First-principles data

Q: What does r2SCAN + spin-orbit coupling give for CuMnAsS4 (No. 74)?
A: The μ_orb of Cu (spins ∥ b) is 0.013 μ_B and the Cu orbital moment for magnetization along the c axis is 0.013 μ_B.

Q: What does r2SCAN meta-GGA give for Mg6IrBi2 intermetallic (No. 189)?
A: The resistivity–mean free path product along the worst axis is 18.9 ×10⁻¹⁶ Ω m².

Q: What does HSE06 hybrid DFT give for LaTcO4Br (No. 12)?
A: The computed direct gap Eg^dir is 1.79 eV.

Task: estimate the r2SCAN meta-GGA result for SrCa3Mg3 (Cmmm).
Answer: hyperbolic window width 0.00 eV and mean imaginary part of the interband dielectric function from 800 to 2500 nm 24

Task: estimate the r2SCAN meta-GGA result for Na2UTeO7 (No. 40).
Answer: electron effective mass along the a axis 37 m_0

Task: estimate the r2SCAN meta-GGA result for the rubidium sodium rhodium hydride RbNa2RhH6 (No. 164).
Answer: density of states effective mass for electrons 0.63 m_0, CB effective density of states at room temperature 1.3e+19 cm⁻³, energy separation between the two lowest conduction bands 2.44 eV, mh* 21 m_0, hole DOS effective mass 34 m_0 and effective density of states at the valence band edge at room temperature 4.9e+21 cm⁻³

Task: estimate the HSE06 hybrid DFT result for AsSCl (No. 14).
Answer: computed E_gap 3.0 eV

Task: estimate the r2SCAN+rVV10 result for the potassium samarium neptunium selenide K2Sm2NpSe6 (No. 12).
Answer: total moment (4f moments not included) 0.00 μB per formula unit